Simulation summary

harmonic transition-state theory on optB88-vdW//rev-vdW-DF2 predicts that the reaction CH3CH2OH* → CH2CH2OH* + H* on Ru(0001) precovered with 2.9 CH2CHCH2 per nm² (1.02 nm² cell) (remark: the same calculation in rev-vdW-DF2 missed its lab check on clean surfaces' barriers; any barrier to entering the layer is left out) has a common logarithm of the reaction probability per surface collision from the gas phase at 300 °C, layer blocking not included of -6.3.